PBE+D3 run on orthorhombic sodium thallide [Cmmm] (remark: doubtful: it includes the strain energy of another functional's geometry) finished: energy relative to the Fd-3m order = 46.92 meV/atom